| compound | symmetry | system | method | E_vac − EF [eV] |
|---|---|---|---|---|
| Ba2Ag2Sn | C2/c | (010) surface, 12.6 Å film | GGA-PBEsol | 2.76 |